{"compound": "atomic hydrogen on the bare Mo(110) surface", "system": "θ = 0.89 nm⁻²", "method": "r2SCAN+rVV10", "shortest H_ads–Mo_surf bond distance [Å]": 1.93}